Calculated properties

According to r2SCAN+rVV10, a (11-20) film of TaTiSi2 (about 7 Å thick ({110} on the underlying cubic axes), with C for the outermost Si) has a computed VBM–CBM gap of 0.00 eV. According to DFT-r2SCAN, the (10-10) surface of Y4Zn3Al [R-3m] (4.3 Å film) has a computed VBM–CBM gap of 0.00 eV. According to DFT-HSE06, a (110) slab of monoclinic MgGa$_{5}$ [C2/m] (7.3 Å thick film) has a computed VBM–CBM gap of 0.00 eV. According to DFT-HSE06, A15 Ta3Si [Pm-3n] has a computed VBM–CBM gap of 0.00 eV. As measured, Ta3Si (Pm-3n) has a band gap of 0 eV (A15, a metal, no gap). According to PBEsol+D3(BJ), Ga2Se3 [C2/m] has a computed VBM–CBM gap of 1.18 eV. In experiments on Ga2Se3 (phase not stated), the band gap is 1.98 eV. According to DFT-HSE06, a (100) slab of orthorhombic Cu$_{2}$GeSe$_{2}$Te [Imm2] (8.1 Å thick film) has a computed VBM–CBM gap of 0.62 eV. According to rMS-RPBEl, a (11$\bar{2}$0) slab of hexagonal HfTaB$_{4}$ [P6/mmm] (6.2 Å thick film) has a computed VBM–CBM gap of 0.00 eV. At the mBEEF level, gamma-H$_{4}$NBr shows a computed VBM–CBM gap of 5.42 eV. According to HSEsol+SOC, a (100) slab of tetragonal LaIrSbO [P4/nmm] (12.6 Å thick film) has a computed VBM–CBM gap of 0.00 eV. At the DFT-HSE06 level, the (100) surface of YbMn2Ge2 [I4/mmm] (3.9 Å film) shows a computed VBM–CBM gap of 0.00 eV. According to TM, a (11$\bar{2}$0) slab of trigonal SrMgAu$_{2}$Ge$_{2}$ [P$\bar{3}$m1] (11.1 Å thick film) has a computed VBM–CBM gap of 0.00 eV. According to LDA+U, DyTlSe2 [R-3m] has a computed VBM–CBM gap of 0.00 eV. At the HSE12 level, a (100) film of CaRuP (thickness t ≈ 12 Å (ordered-cell indices)) shows a computed VBM–CBM gap of 0.00 eV. According to optPBE-vdW, orthorhombic MnFe$_{2}$Pt$_{4}$Ni$_{4}$ [Immm] has a computed VBM–CBM gap of 0.00 eV. At the HISS level, a (110) slab of orthorhombic Tl$_{2}$Cu$_{2}$GeTe$_{4}$ [Fmm2] (16.5 Å thick film) shows a computed VBM–CBM gap of 1.33 eV. According to DFT-HSE06, a (10-10) film of Y$_{2}$Pt$_{4}$InAl (thickness ≈ 8 Å, Ni substituted for the outermost Pt) has a computed VBM–CBM gap of 0.00 eV.